Computed values

r2SCAN+rVV10 predicts that ordered MoGe0.5Si1.5 [P4mm] has a mean density of states in a window of roughly ±0.2 eV centred on E_F of 0.075 states/eV per atom. r2SCAN gives a (110) slab of ordered Mg0.75Zn0.25Au [P4/mmm] (6.9-Å-thick slab) a mean density of states in a window of roughly ±0.2 eV centred on E_F of 0.267 states/eV per atom. HSE06 predicts that the (001) surface of Ag4Cu [P4/nmm] (19.1 Å film) has a mean density of states in a window of roughly ±0.2 eV centred on E_F of 0.235 states/eV per atom. LDA gives Ge2ScY2 [P4/mbm] a mean density of states in a window of roughly ±0.2 eV centred on E_F of 0.798 states/eV per atom. HSE06 gives a (100) slab of AuLaPtSi2 [P4/nmm] (12.9-Å-thick slab) a mean density of states in a window of roughly ±0.2 eV centred on E_F of 0.358 states/eV per atom. PBEsol gives a (100)-oriented film of As2CaFeNi (roughly 8 Å in thickness, outermost As sites occupied by P) a mean density of states in a window of roughly ±0.2 eV centred on E_F of 0.720 states/eV per atom, a spin polarization P close to the Fermi level of -10.72 % and a largest atomic spin magnetic moment of 1.503 μB. HSE06 predicts that a (110) slab of Ni4Rh [I4/mmm] (5.4-Å-thick slab) (remark: doubtful: the run may have ended in a false, metastable or unconverged electronic or spin state) has a mean density of states in a window of roughly ±0.2 eV centred on E_F of 0.231 states/eV per atom, a spin polarization P close to the Fermi level of -10.82 % and a largest atomic spin magnetic moment of 1.253 μB. LDA gives a 2D sheet of ordered Hf0.5Zr0.5Se0.5Te1.5 [Cm] (2 layers thick) a mean density of states in a window of roughly ±0.2 eV centred on E_F of 0.209 states/eV per atom. r2SCAN gives the (010) surface of TiRu3Al2 [Cmmm] (19.0 Å film) a mean density of states in a window of roughly ±0.2 eV centred on E_F of 0.685 states/eV per atom. r2SCAN gives Zr4Sn2CN [P-3m1] a mean density of states in a window of roughly ±0.2 eV centred on E_F of 0.387 states/eV per atom. PBEsol gives a (010) slab of Ga3La [C2/m] (10.6-Å-thick slab) a mean density of states in a window of roughly ±0.2 eV centred on E_F of 0.420 states/eV per atom. r2SCAN predicts that a (010) slab of InPd2 [Pnma] (4.2-Å-thick slab) (remark: doubtful: the cells may differ in a second way, such as a distortion that only some of them made, so their differences needn't come from the stated change) has a mean density of states in a window of roughly ±0.2 eV centred on E_F of 0.445 states/eV per atom. HISS gives a (010) slab of Ir5Ti [Cmmm] (11.6-Å-thick slab) a mean density of states in a window of roughly ±0.2 eV centred on E_F of 0.688 states/eV per atom. LDA gives Hf2Te6Ti [C2/m] a mean density of states in a window of roughly ±0.2 eV centred on E_F of 0.363 states/eV per atom. r2SCAN predicts that a (100) slab of ZrSi2-type Ge2Hf (3.8-Å-thick slab) (remark: doubtful) has a mean density of states in a window of roughly ±0.2 eV centred on E_F of 0.587 states/eV per atom. LDA predicts that a (110) slab of Al5CoNiRu3 [P4mm] (6.3-Å-thick slab) has a mean density of states in a window of roughly ±0.2 eV centred on E_F of 0.887 states/eV per atom. PBEsol gives a (110) slab of NbTi [Pm-3m] (9.1-Å-thick slab) a mean density of states in a window of roughly ±0.2 eV centred on E_F of 1.632 states/eV per atom. HISS predicts that MoNbW4 [Cmm2] has a mean density of states in a window of roughly ±0.2 eV centred on E_F of 0.329 states/eV per atom. r2SCAN predicts that the (110) surface of Co3Al2Si [P4/mmm] (7.9 Å film) has a mean density of states in a window of roughly ±0.2 eV centred on E_F of 0.339 states/eV per atom, a spin polarization P close to the Fermi level of -1.20 % and a largest atomic spin magnetic moment of 1.210 μB. HSE06 predicts that the (101) surface of Mn2Co4Ga2C [I4/mmm] (12.6 Å film) (remark: doubtful: the cells may be in different spin or electronic states, so their differences needn't come from the stated change) has a mean density of states in a window of roughly ±0.2 eV centred on E_F of 0.161 states/eV per atom and a spin polarization P close to the Fermi level of 84.23 %. r2SCAN gives a (100) slab of GaIn2SeTe2 [Imm2] (4.2-Å-thick slab) (remark: doubtful) a mean density of states in a window of roughly ±0.2 eV centred on E_F of 0.430 states/eV per atom. HSE12 predicts that Cr8Ru [I4/mmm] has a mean density of states in a window of roughly ±0.2 eV centred on E_F of 0.519 states/eV per atom. PBEsol gives a (110)-oriented film of Ag3Al7 (parent-cubic {551} orientation, with a thickness of about 12 Å) a mean density of states in a window of roughly ±0.2 eV centred on E_F of 0.383 states/eV per atom. r2SCAN gives a (10-10)-oriented film of AuSbYb (roughly 8 Å in thickness, outermost Au sites occupied by Ag) a mean density of states in a window of roughly ±0.2 eV centred on E_F of 0.111 states/eV per atom. rev-vdW-DF2 predicts that the (001) surface of BaSrGe3 [Cmcm] (4.2 Å film) has a mean density of states in a window of roughly ±0.2 eV centred on E_F of 0.652 states/eV per atom. HISS predicts that a (10-11) slab of Ag2Al2Cu [R-3m] (9.9-Å-thick slab) has a mean density of states in a window of roughly ±0.2 eV centred on E_F of 0.267 states/eV per atom. r2SCAN gives Fe2Co4CGe2 [I4/mmm] a mean density of states in a window of roughly ±0.2 eV centred on E_F of 0.691 states/eV per atom. PBEsol gives a (110) slab of FeHf5Mn4 [P4/mmm] (8.8-Å-thick slab) a mean density of states in a window of roughly ±0.2 eV centred on E_F of 1.139 states/eV per atom, a spin polarization P close to the Fermi level of -56.09 % and a largest atomic spin magnetic moment of 2.437 μB. PBEsol gives MnCo5 [P4/mmm] (remark: doubtful) a mean density of states in a window of roughly ±0.2 eV centred on E_F of 1.420 states/eV per atom, a spin polarization P close to the Fermi level of -31.41 % and a largest atomic spin magnetic moment of 1.644 μB. PBEsol predicts that a (100) slab of P3Tc2 [C2/m] (10.2-Å-thick slab) has a mean density of states in a window of roughly ±0.2 eV centred on E_F of 0.517 states/eV per atom. HSE06 predicts that the (110) surface of Fe4Pt [I4/m] (13.8 Å film) has a mean density of states in a window of roughly ±0.2 eV centred on E_F of 0.290 states/eV per atom, a spin polarization P close to the Fermi level of -14.29 % and a largest atomic spin magnetic moment of 3.382 μB. optB86b-vdW+U predicts that C2ErNi [Amm2] has a mean density of states in a window of roughly ±0.2 eV centred on E_F of 0.315 states/eV per atom, an average electron speed at the Fermi level of 3.498 10⁵ m/s, a spin polarization P close to the Fermi level of 0.28 % and a largest atomic spin magnetic moment of 2.975 μB.